We ran r2SCAN shifted to the HSE06 gap on the radium tantalum fluoride RaTaF7 (P21/m, monoclinic) and found that its index of refraction at 8° to the a-axis for a wavelength of 589 nm is 1.56, its refractive index for 589 nm light polarised parallel to the b-axis is 1.56 and its n(589 nm) nearly ⊥ ab is 1.57.

When the lithium gadolinium oxide LiGdO2 (P21/c, monoclinic) is calculated with r2SCAN shifted to the HSE06 gap, the refractive index for 589 nm light polarised parallel to the b-axis is 1.89, the refractive index at 589 nm for light polarized almost perpendicular to the bc plane is 1.89 and the refractive index at 589 nm at 10° to the c axis is 1.92.

When C17H10FN3O2 (P-1, triclinic) is calculated with r2SCAN+rVV10 shifted to the HSE06 gap, the refractive index at 589 nm in a direction 27° from the b axis is 1.56, the index of refraction at 34° to the a-axis for a wavelength of 589 nm is 2.01 and the refractive index at 589 nm at 33° to the c axis is 2.49.

When the radium cerium oxide RaCeO3 (Imma, orthorhombic) is calculated with r2SCAN shifted to the HSE06 gap, the index of refraction for a-polarized light (589 nm) is 2.12, the refractive index for 589 nm light polarised parallel to the b-axis is 2.13 and the refractive index for 589 nm light polarised parallel to the c-axis is 2.14.

We ran r2SCAN+rVV10 shifted to the HSE06 gap on C18H13ClN2O (P-1, triclinic) and found that its index of refraction at 34° to the a-axis for a wavelength of 589 nm is 1.57, its refractive index at 589 nm in a direction 33° from the b axis is 2.39 and its refractive index at 589 nm at 13° to the c axis is 3.08.

When C10H10N4O6Zn (P21/c, monoclinic) is calculated with r2SCAN+rVV10 shifted to the HSE06 gap, the index of refraction at 50° to the a-axis for a wavelength of 589 nm is 1.54, the refractive index for 589 nm light polarised parallel to the b-axis is 1.88 and the refractive index at 589 nm at 37° to the c axis is 1.92.

When Mg2TiO4 (P4122) is calculated with r2SCAN shifted to the HSE06 gap, the refractive index at 589 nm (E ⊥ c) is 1.97 and the refractive index for 589 nm light polarised parallel to the c-axis is 1.96. Measurements on Mg2TiO4 (cubic, Fd-3m) find a refractive index of 1.959 (at 589 nm).

We ran r2SCAN+U shifted to the HSE06 gap on Mo2O2(PO4)(P2O7) (P21/c) and found that its refractive index for 589 nm light polarised parallel to the c-axis is 1.94, its refractive index for 589 nm light polarised parallel to the b-axis is 1.99 and its refractive index at 589 nm normal to the bc plane is 2.06.